crystal & symmetry & case & theory & remark & result \\
\hline
Ga$_{2}$S$_{2}$Te & I4$_{1}$md & Nb atom occupying a Ga lattice site, 1 in every 16 substituted & WC & - & net spin magnetisation per cell 2 μ_B; largest on-site spin moment 1.174 μ_B \\
Sn3Si7 & Imm2 & - & DFT (r2SCAN) & - & N(E) within ~0.4 eV of E$_{F}$ 0.083 states/eV per atom \\
In$_{2}$YCsBr$_{6}$ & R3 & Cl atom occupying a Br lattice site (site 1 of 2), 1 in every 18 substituted & OFR2 & doubtful: it includes the strain energy of another functional's geometry & energy of substitution -0.3 eV \\
Tl$_{2}$GeF$_{6}$ & P$\bar{3}$m1 & - & DFT (r2SCAN) & - & average volume per atom 16 Å³ per atom \\
SnZnCa & F$\bar{4}$3m & - & PET-MAD-S 1.6 (machine-learned potential) & - & lowest zone-center optical phonon frequency (negative if imaginary) 144.8 cm-1 \\
La5Ir2Sn & Fmmm & neutral Sn interstitial, 32-atom cell, from the pure elements & PET-OMAD-S (machine-learned potential) & - & formation enthalpy 0.0 eV \\
Na$_{3}$Fr$_{2}$Br$_{5}$ & C2/m & - & hybrid DFT (HSE06) & - & average volume per atom 37 Å³ per atom \\
TaNb5W2 & I4/mmm & (100) surface, 4.6 Å film & hybrid DFT (HSE06) & - & N(E) within ~0.2 eV of E$_{F}$ 1.146 states/eV per atom \\